Simulation summary

formula	space group	case	method	remark	result
full-Heusler Co2FeAl	-	Pb at the Co position, on 1 of 16 sublattice sites	MGGAC	doubtful	M_tot per cell 43.6 μ_B
tetragonal Mg2Ag2In	P4/mbm	-	mBEEF	doubtful: it includes the strain energy of another functional's geometry	ΔH_f -0.25 eV atom⁻¹